Simulation summary

scalar-relativistic r2SCAN gives a neutral K atom interacting with a neutral Ir atom in vacuum (unrestricted formalism, lowest electronic state obtained) an expectation value of S² at a separation of 2.2 Å of 2.02.

transition-state theory on rev-vdW-DF2//r2SCAN+rVV10 predicts that the reaction O-H* + MoCl5 → O-MoCl4* + HCl at a full inhibitor layer of bis(dimethylamino)dimethylsilane (bound by SiMe2(NMe2)2 + 2 H* → SiC4H13N* + C2H7N; 2.0 per nm²), less one molecule per cell, on W native oxide, modeled as a-WO3 with 4.1 OH/nm² (10 Pa gas pressure, 1.46 nm² cell) (remark: not checked against measurements; a structure isn't fully relaxed; from a constrained structure, not a true saddle; one patch of a glass that a learned potential made; with estimated vibrations) has an Arrhenius activation energy Ea with the adsorbed state as initial state, T = 400 °C of 0.39 eV, a log10(k/s⁻¹) from the adsorbed state at 400 °C of 10.3 and a log10 of the reaction probability per impingement at T = 400 °C of 0.0.

scalar-relativistic CCSD(T) gives an isolated pair of neutral Y and Cs atoms (lowest electronic state found, relative to the separate atoms) (remark: not checked against measurements) an interaction potential at an internuclear distance of 1.4 Å of 69.62 eV, an interaction potential at an internuclear distance of 1.5 Å of 49.48 eV, an interaction potential at an internuclear distance of 1.6 Å of 35.52 eV, an interaction potential at an internuclear distance of 1.8 Å of 18.55 eV, an interaction potential at an internuclear distance of 2 Å of 9.590 eV and an interaction potential at an internuclear distance of 2.2 Å of 4.890 eV.

ωB97M-V//ωB97X-D3(BJ) gives the gas-phase ion-pair formation e⁻ + In(MeCp) → In⁺ + MeCp⁻ + e⁻ (remark: not checked against measurements) a minimum energy thermochemically required for the reaction at 0 K of 7.20 eV.